Calculated properties

bare AlN(10-10), N atom (in C9H24HfN3; bonded to 2 C and Hf) of reacted Hf(NEtMe)4 (split into C9H24HfN3 (on Al and N) and C3H8N (on Al)), coverage 0.59 per nm² / r²SCAN ΔSCF on r²SCAN+rVV10 geometries (remark: not checked against measurements; other products may be lower) / EB(N 1s) − EB(N 1s of N bonded to 2 C and one Hf in gaseous TEMAH) 0.14 eV / N 1s core-level shift in the initial-state approximation, referenced to N bonded to 2 C and one Hf in the free Hf(NEtMe)4 molecule 1.12 eV / N 1s BE shift due to core-hole screening, relative to N coordinated by 2 C and Hf in gas-phase TEMAH -0.98 eV